Si vacancy near the SiO2/4H-SiC interface, with SiO2 on both polar faces, 0.7 Å into the 4H-SiC from interface 1, the Si face, (0001), of 4H-SiC against SiO2, at a site bonded to 3 C + 1 O by HSE06 (remark: one site in one model; the defect moves or rebonds away from this site; includes a wider rearrangement of the stack; this method missed its lab check) -> vertical +1 → 0 trap level referenced to the VBM of 4H-SiC 2.65 eV, E_rel (q: +1 → 0, after the vertical transition) 0.43 eV, vertical 0 → +1 trap level referenced to the VBM of 4H-SiC 1.74 eV, E_rel (q: 0 → +1, after the vertical transition) 0.48 eV, 1D configuration coordinate offset ΔQ, charge states +1/0 1.5 amu^½ Å